Simulation summary

When the uranium iridium germanide UIrGe2 in Immm is calculated with DFT (PBE), the density is 12.46 g/cm³, the energy above competing phases is 15 meV/atom, the cohesive energy is 5.71 eV/atom and the states at Fermi level is 1.17 per eV per atom.
We ran r2SCAN+U on NiWMoO7 in R3 and found that its density is 4.12 g/cm³ and its energy above competing phases is 65 meV/atom.
When the thallium iron chloride Tl3Fe2Cl9 in P6_3/mmc is calculated with r2SCAN+U+rVV10, the density is 4.93 g/cm³ and the energy above competing phases is -23 meV/atom.
We ran r2SCAN+rVV10 on the thallium bismuth selenide TlBiSe2 in R-3m and found that its density is 7.83 g/cm³, its energy above competing phases is 90 meV/atom and its cohesive energy is 2.99 eV/atom.